First-principles data

| Crystal | Space group | System | Theory | Result |
|---|---|---|---|---|
| monoclinic Sc₂In₂Se₅S | #8 | same cell size and shape as Y₂In₂Se₅S | rVV10 | mean distance to the nearest neighbour 2.657 Å; mean distance from the Sc site to its 6 nearest neighbours 2.792 Å |
| orthorhombic TiNb₂Co | #44 | same cell size and shape as TiMo₂Co | r²SCAN | mean distance to the nearest neighbour 2.591 Å; mean distance from the Nb site to its first shell of neighbours 2.780 Å |
| C15 TaV2 | Fd-3m | -3% uniaxial strain along [110], other dimensions held | r²SCAN | mean distance to the nearest neighbour 2.602 Å; shortest distance from V to its first shell of neighbours 2.435 Å; longest distance from V to its first shell of neighbours 2.510 Å |
| monoclinic TlRbBi₂S₄ | #5 | same cell size and shape as CsRbBi₂S₄ | HSE06 | mean distance to the nearest neighbour 2.763 Å; mean distance from the Tl site to its 6 nearest neighbours 3.488 Å |
| orthorhombic La₂PtCu | #38 | ε_biax = -3.6% in the (100) plane, all other strains zero | r²SCAN | mean distance to the nearest neighbour 2.910 Å; shortest distance from Cu to its first shell of neighbours 2.815 Å; longest distance from Cu to its first shell of neighbours 3.060 Å |
| rhombohedral KNa₄Br₅ | #166 | same cell size and shape as KNa₄Cl₅ | HSE06 | mean distance to the nearest neighbour 2.873 Å; mean distance from the Br site to its 6 nearest neighbours 2.898 Å |
| rhombohedral Zn₅STe₄ | #160 | [112̄0]–[0001] shear strain: +1.12% | HSE06 | mean distance to the nearest neighbour 2.561 Å; shortest distance from Zn to its first shell of neighbours 2.348 Å; longest distance from Zn to its first shell of neighbours 2.656 Å |
| rhombohedral Ag₂CaSnCl₆ | #146 | same cell size and shape as Ag₂PbSnCl₆ | r²SCAN | mean distance to the nearest neighbour 2.718 Å; mean distance from the Ca site to its 6 nearest neighbours 2.799 Å |
| orthorhombic GeSi₇ | #35 | same cell size and shape as SnSi₇ | r²SCAN | mean distance to the nearest neighbour 2.402 Å; mean distance from the Ge site to its 4 nearest neighbours 2.455 Å |
| orthorhombic PbPtO₄ | #65 | same cell size and shape as SnPtO₄ | r²SCAN | mean distance to the nearest neighbour 1.983 Å; mean distance from the Pb site to its 6 nearest neighbours 2.098 Å |
| orthorhombic ZnBiBr | #63 | same cell size and shape as ZnBiI | r²SCAN+D3(BJ) | mean distance to the nearest neighbour 2.595 Å; mean distance from the Br site to its 2 nearest neighbours 2.538 Å |
| trigonal Nb₃VP₄ | #156 | same cell size and shape as Hf₃VP₄ | PBEsol | mean distance to the nearest neighbour 2.507 Å; mean distance from the Nb site to its 6 nearest neighbours 2.577 Å |
| orthorhombic La₂Cd₄Zn₂GaSn | #21 | same cell size and shape as La₂Au₄Zn₂GaSn | r²SCAN | mean distance to the nearest neighbour 2.760 Å; mean distance from the Cd site to its 5 nearest neighbours 2.657 Å |
| monoclinic PtSeBr₂ | #11 | same cell size and shape as PtTeBr₂ | r²SCAN+rVV10 | mean distance to the nearest neighbour 2.483 Å; mean distance from the Se site to its 4 nearest neighbours 2.534 Å |
| orthorhombic Nb₂Ru₅Ir | #38 | same cell size and shape as V₂Ru₅Ir | r²SCAN | mean distance to the nearest neighbour 2.622 Å; mean distance from the Nb site to its 12 nearest neighbours 2.675 Å |
| tetragonal YFe₂GeSi | #107 | ε_biax = +1.5% in the (001) plane, all other strains zero | PBEsol | mean distance to the nearest neighbour 2.431 Å; shortest distance from Si to its first shell of neighbours 2.247 Å; longest distance from Si to its first shell of neighbours 2.247 Å |